spinel magnesium gallate; HSE06; computed E<sub>g</sub> (direct): 5.15 eV; computed band gap in the presence of spin-orbit coupling: 5.14 eV; density ρ: 5.22 g/cm^3; energy above the lowest-energy combination of other phases: 17 meV/atom; vs experimental value: density 5.298 g/cm³ (spinel, X-ray density)